Calculated properties

Crystal  Space group  System  Functional  Remark  Result
hexagonal La2O3  P-3m1  N on O's site next to Sr on La's site, charge +3, spin 1/2, on the O site with 4 La at a mean 2.39 Å, about C1 symmetry, nucleus: La with 7 O at 2.34 to 2.78 Å, 3.78 Å from the atom with the most spin, mean of 2 alike  PBEsol on HSE06 geometries  the isotropic part lacks core polarization  isotropic HFCC for lanthanum-139 15.9 MHz; lanthanum-139 axial hyperfine parameter b (with A∥ = a + 2b) 3.20 MHz
one Au atom on free-standing monolayer 1H-MoS2 with two S vacancies, one in each face and as close as they can be, at 6% biaxial tension  -  -  RPBE on r²SCAN+rVV10 geometries  the same calculation in r2SCAN+rVV10 missed its lab check  E$_{ads}$ at the most favorable site, referenced to the isolated atom, positive for binding 2.65 eV; relative energy of the permeation transition state (reference: isolated atom) -2.35 eV; ΔE$_{min}$ (ref. adatom on pristine sheet) -2.34 eV; energy at the through-sheet saddle point with respect to an adatom on the defect-free sheet -2.04 eV
crystalline BAs (F-43m) containing 6.25 Mg_B impurities per hundred B sites (2.3×10²¹ cm⁻³)  -  periodic charge-neutral doping, pristine r2SCAN lattice constants, SOC not included  TASK on r²SCAN geometries  not checked against measurements; the mass is rough, as the band is strongly mixed  zone-folding-corrected Fermi velocity ratio v$_{F}$(doped)/v$_{F}$(undoped band) 0.87
reaction Ni(CH2CHCH2)Cp(g) + 1/3 HCHO(g) → Ni(s) + 5/3 CpH(g) + 1/3 H2O(g)  -  -  ωB97M-V with measured sublimation enthalpies  this method missed its lab check  enthalpy of reaction at 298 K -1.27 eV